Calculated properties

HSE06 (relaxed in HSE06) + transition-state theory with r2SCAN prefactors gives interstitial hydrogen in amorphous indium magnesium oxide (In:Mg = 5:1) (remark: a learned potential made the glass; the activation energy is too high, to judge by measurements on In-Ga-Zn oxides) a σ(E_a) of the defect diffusivity across samples, q = +1, T = 100–400 °C of 0.28 eV.